Computed values

When ZrNiCuIn (F-43m, cubic) is calculated with DFT (PBEsol), the ΔE_f is -0.4 eV per atom. We ran PET-OMat-S (machine-learned potential) on FeGe2SeTe2 (Immm) (remark: not the ground state) and found that its ΔE_f is 0.0 eV per atom. We ran MACE-MPA-0 (machine-learned potential) on HgCd6Te7 (I-4m2, tetragonal) and found that its ΔE_f is -0.4 eV per atom. We ran MS-PBEl on Fe5Ge7 (I4mm, tetragonal) (remark: doubtful: it includes the strain energy of another functional's geometry) and found that its ΔE_f is -0.1 eV per atom.